Simulation summary

CoNb2O6 [P42/mnm] was studied in r²SCAN, where its magnetic moment per atom equals 0.33 μ_B/atom.
Within MACE-MPA-0 (machine-learned potential), TiAlMo5 [Fmm2] is found to have a volume of 15.7 Å³ per atom.
In2SnGeGa2Se6 [Amm2, orthorhombic] ((001) in-plane biaxial strain of +1.5%) was studied in HSE, where its D(E) averaged from about 0.4 eV below to about 0.4 eV above EF equals 0.337 states/eV per atom.
Within OFR2, Sn2ZrS4Te2 [P-3m1, trigonal] (under 4 GPa) is found to have a D(E) averaged from about 0.2 eV below to about 0.2 eV above EF of 0.276 states/eV per atom.
V10Ru [C2/m] (-2% biaxial strain in the (001) plane) was studied in r²SCAN, where its D(E) averaged from about 0.4 eV below to about 0.4 eV above EF equals 1.252 states/eV per atom, its energy difference ΔE with respect to the unstrained lattice equals 5.871 meV atom⁻¹ and its mean in-plane stress (negative in compression) equals -3.599 GPa.
Si5GeN8 [Cc] was studied in HSE06@PBE, where its calculated min. direct gap equals 5.823 eV.
Tl2GeClBr3 [Immm] was studied in WC, where its CBM effective mass equals 0.14 m0.
Mg4Zn3CdSe8 [C2] (+3% uniaxial strain along [001]) was studied in MACE-MPA-0 (machine-learned potential), where its volume equals 26.4 Å³ per atom.
Ba2OTe [P4/nmm, tetragonal] ((001) in-plane biaxial strain of -1%) was studied in GGA-PBEsol, where its strong-absorption onset (α = 10 μm⁻¹) equals 2.744 eV, its reflectance at 589 nm equals 22.53 %, its n at 589 nm equals 2.795, its k (589 nm) equals 0.174, its n at 193 nm equals 1.810 and its k (193 nm) equals 1.946.
Sr6TeS4Se [C2/m, monoclinic] (under 1 GPa) was studied in Hartree-Fock, where its calculated min. direct gap equals 9.059 eV.
Within GGA-PBEsol, NbMoO5 [Pmma, orthorhombic] is found to have a lowest optical-branch frequency at the BZ center (negative for an imaginary mode) of -164.0 cm^-1.
Within DD-RSH-CAM, MgCd3Te4 [R3m, rhombohedral] is found to have a calculated band-gap energy of 2.01 eV.